Calculated properties

r2SCAN gives WAg₄O₄ [I4/mmm, #139] a calculated min. direct gap of 1.146 eV.

HSEsol gives Cd₂HgSeTe₂ [I-4m2, #119] a calculated min. direct gap of 0.534 eV.